ordered HgS₀.₅Se₀.₅ (P3m1) was studied in PET-OMAD-S+D3(BJ) (machine-learned potential) (remark: without LO-TO splitting), where its highest phonon wavenumber at q = 0 (without LO–TO splitting) equals 280 cm^-1.
HfWAl (P-6m2) was studied in r2SCAN meta-GGA (remark: without LO-TO splitting), where its highest phonon wavenumber at q = 0 (without LO–TO splitting) equals 237 cm^-1.
ordered LiTa₀.₅Nb₀.₅S₃ (R3) (+1% biaxial strain in the (0001) plane) was studied in GGA-PBE (remark: without LO-TO splitting), where its highest phonon wavenumber at q = 0 (without LO–TO splitting) equals 439 cm^-1.
Sc8P3I3 (C2/m) was studied in GGA-PBE (remark: without LO-TO splitting), where its highest phonon wavenumber at q = 0 (without LO–TO splitting) equals 317 cm^-1.